Computed values

At the LDA level, a neutral beryllium monovacancy (VBe) (site 1 of 5) in rhombohedral Be5O4S [R3m, rhombohedral] (40 atoms/cell) (remark: doubtful) shows a net spin moment of the cell of 0.213 μB and a largest spin moment on one atom of 0.048 μB. At the PBEsol level, a neutral magnesium monovacancy (VMg) (site 4 of 4) in monoclinic ordered MgS0.25Se0.75 [Pm, monoclinic] (32 atoms/cell) shows a net spin moment of the cell of 2 μB and a largest spin moment on one atom of 0.313 μB. At the PBEsol level, barium at the cesium position (BaCs) in rhombohedral ordered Cs0.5K0.5H [R-3m, rhombohedral] (1 out of 7) (remark: doubtful: the k-mesh, or the interpolation on it, may be too coarse) shows a net spin moment of the cell of 0.406 μB and a largest spin moment on one atom of 0.043 μB. According to r2SCAN+rVV10, a neutral C vacancy in CaCN2 [R-3m] (52-atom cell) has a net spin moment of the cell of 2 μB and a largest spin moment on one atom of 0.355 μB. According to PBEsol, bismuth at the tin position (BiSn) in orthorhombic ordered Sn0.25Si0.75O2 [Immm, orthorhombic] (1 out of 4) has a net spin moment of the cell of 0.926 μB and a largest spin moment on one atom of 0.135 μB. At the PBEsol level, copper at the magnesium position (CuMg) in orthorhombic magnesium fluoride [Imma, orthorhombic] (1 out of 8) shows a net spin moment of the cell of 1 μB and a largest spin moment on one atom of 0.739 μB. At the PBE+D3(BJ) level, antimony at the sulfur position (SbS) in trigonal ordered GaTe0.25S0.25Se0.5 [P3m1, trigonal] (1 out of 4) (remark: doubtful: the moment doesn't fit the electron count, so bands are partly filled on this k-mesh) shows a net spin moment of the cell of 0.556 μB and a largest spin moment on one atom of 0.045 μB. At the LDA level, chlorine at the selenium position (ClSe) (site 3 of 4) in a sheet of Ta3CrSe8 (1 out of 24) (remark: doubtful) shows a net spin moment of the cell of 4.45 μB. According to WC, a neutral lanthanum monovacancy (VLa) in hexagonal lanthanum oxide [P6/mmm, hexagonal] (30 atoms/cell) (remark: doubtful: the moment doesn't fit the electron count, so bands are partly filled on this k-mesh) has a net spin moment of the cell of 2.482 μB and a largest spin moment on one atom of 0.194 μB. At the PBEsol level, antimony at the germanium position (SbGe) (10-fold site) in rhombohedral MgAu2TiGe2 [R3m, rhombohedral] (1 out of 8) (remark: doubtful) shows a net spin moment of the cell of 0.272 μB and a largest spin moment on one atom of 0.067 μB. At the PBE level, a neutral fluorine monovacancy (VF) (site 3 of 4) in monoclinic Mg3NiF8 [P2/m, monoclinic] (24 atoms/cell) shows a net spin moment of the cell of 3 μB and a largest spin moment on one atom of 1.380 μB. At the HSE06 level, phosphorus at the germanium position (PGe) (site 3 of 5) in trigonal ordered Si0.375Ge0.625 [P3m1, trigonal] (with 5% phosphorus) (remark: doubtful) shows a net spin moment of the cell of 0.500 μB and a largest spin moment on one atom of 0.014 μB. At the r2SCAN level, a neutral interstitial hydrogen atom (H_i) in cubic Ga3BAs4 [P-43m, cubic] (32 atoms/cell) shows a net spin moment of the cell of 1 μB and a largest spin moment on one atom of 0.260 μB. According to PBEsol, a neutral aluminum monovacancy (VAl) (site 1 of 2) in orthorhombic ordered AlAs0.5Sb0.5 [C222, orthorhombic] (24 atoms/cell) (remark: doubtful) has a net spin moment of the cell of 0.006 μB and a largest spin moment on one atom of 0.000 μB. At the PBEsol level, O substituting for N in YN [P63/mmc] (1 in 24) (remark: doubtful) shows a net spin moment of the cell of 0.287 μB and a largest spin moment on one atom of 0.004 μB. According to PBE, a neutral hafnium monovacancy (VHf) (site 2 of 2) in tetragonal ordered Hf0.75Zr0.25O2 [P-42m, tetragonal] (24 atoms/cell) has a net spin moment of the cell of 4 μB and a largest spin moment on one atom of 0.801 μB. At the PBE level, a neutral W vacancy in WMoO6 [P4mm] (32-atom cell) (remark: doubtful) shows a net spin moment of the cell of 0.015 μB and a largest spin moment on one atom of 0.001 μB. At the PBEsol level, vanadium at the titanium position in monoclinic TiGeO4 [C2/c, monoclinic] (1 out of 4) (remark: doubtful: it relaxed to a cell whose proportions differ from the given one's by over 8%) shows a net spin moment of the cell of 1 μB and a largest spin moment on one atom of 0.960 μB. According to PBEsol+U, a neutral Ti vacancy in TiSiC2 [R3m] (28-atom cell) has a net spin moment of the cell of 2 μB and a largest spin moment on one atom of 0.348 μB. At the r2SCAN0 level, In substituting for Mg (next to 1 Se and 3 Te) in CdMg3SeTe3 [Pmm2] (1 in 12) (remark: doubtful) shows a net spin moment of the cell of 1 μB. According to PBEsol, a neutral aluminum monovacancy (VAl) in beta-aluminum hydride (64 atoms/cell) (remark: doubtful) has a net spin moment of the cell of 1 μB. According to r2SCAN, a neutral scandium monovacancy (VSc) (7-fold site) in rhombohedral Sc2CSe [R3m, rhombohedral] (28 atoms/cell) has a net spin moment of the cell of 3 μB and a largest spin moment on one atom of 0.829 μB. At the PBEsol level, O substituting for P (next to 2 Al and 2 Ga) in Ga3Al5P8 [P3m1] (1 in 16) (remark: doubtful: the moment doesn't fit the electron count, so bands are partly filled on this k-mesh) shows a net spin moment of the cell of 0.557 μB and a largest spin moment on one atom of 0.073 μB. At the LDA level, Se substituting for I in KO4I [I41/a] (1 in 4) shows a net spin moment of the cell of 1 μB and a largest spin moment on one atom of 0.197 μB.